MnFeSn2 (space group P4/mmm) | PET-OMat-S (machine-learned potential) (remark: not the ground state) | E_form 0.32 eV/atom
AuCu6In (space group P-6m2) | optB88-vdW | DOS within ~0.2 eV of E_F 0.221 states/eV per atom